Computed values

Formula, Space group, Case, Theory, Remark, Result
quartz-type GeO2(0001) slab, -, thickness t = 5.7 Å, revTPSS, doubtful: it includes the strain energy of another functional's geometry, γ_surf 1.7 J m⁻²
ordered InTe0.25Se0.5S0.25, "Pm, #6", -, PBE+D3(BJ), -, me* 0.09 m0